Within PBEsol ΔSCF on HSE06 geometries, a Si atom (bonded to 1 H at 1.49 Å and 3 Si at 2.31 to 2.33 Å; bonded to the added H; 2.1 Å into the Si from the interface) at a Si vacancy with added H (charge 0; spin moment 1 μB; 3.0 Å into the Si from the interface) in a stack of model structure 3 for the SiO2-on-Si(001) system (remark: atoms' shifts narrowly missed their lab check; one small model of the interface; atoms move off their sites; the frozen core made Si's shifts 12% too large in test molecules) is found to have an initial-state part of the Si 2p shift (relative to the same atom without the defect) of -0.20 eV and a final-state (screening) part of the Si 2p shift (relative to the same atom without the defect) of 0.14 eV.